* bare Ge(100) slab with p(2×2) dimer buckling, surface Ge atom (bonded to 4 Ge; 1.6 Å below the surface's top heavy atom; one of 8 alike): HSE06 ΔSCF on r²SCAN+rVV10 geometries (remark: a 3p hole stands in for the 3d one) core-level Ge 3d5/2 binding energy (from the vacuum level, calibrated to one measured line) 33.69 eV, core-level Ge 3d5/2 binding-energy shift (relative to the substrate's own line) -0.13 eV
* (2×1)-reconstructed Si0.5Ge0.5(100) with each dimer atom capped by a single H, surface Ge atom (bonded to H and 2 Ge, and to C of the adsorbate; 0.1 Å above the adsorbate-free surface's top heavy atom) beside reacted CF2 (inserted into a surface Ge-Si bond), adsorbed at a surface density of 0.82 × 10¹⁴ per cm²: PBEsol ΔSCF on r²SCAN+rVV10 geometries (remark: one random arrangement of the alloy; a 3p hole stands in for the 3d one; other products may be lower) core-level Ge 3d5/2 binding energy (from the vacuum level of the adsorbate-free surface, calibrated to one measured line) 34.07 eV, core-level Ge 3d5/2 binding-energy shift (relative to the substrate's own line) 0.38 eV